Computed values

DFT (LDA) gives Y3PdAl5 (space group No. 189) a calculated band gap of 0.00 eV.
DFT-HSE06 gives AgInSeS (space group No. 24) a calculated band gap of 1.28 eV.
M06-SX predicts that Be2SnSiP4 (space group No. 82) ((001) biaxial strain, ε = +2%) has a calculated band gap of 1.87 eV.
WC predicts that ScTaAg8 (space group No. 83) has a calculated band gap of 0.00 eV.